DFT results

Calculations on Sn₂Co₄CuMn [P4/mmm] (+1.5% biaxial strain in the (001) plane, other dimensions held) with DFT-r2SCAN (remark: doubtful: it relaxed to a cell whose proportions differ from the given one's by over 8%) yield a DOS near EF (about ±0.4 eV) of 0.664 states/eV per atom, a spin polarisation of the electronic states near the Fermi level of -34.66 %, a largest on-site spin moment of 3.601 μB, a strain energy of 5.794 meV atom⁻¹ and a ⟨σ∥⟩ (tension positive) of 4.399 GPa.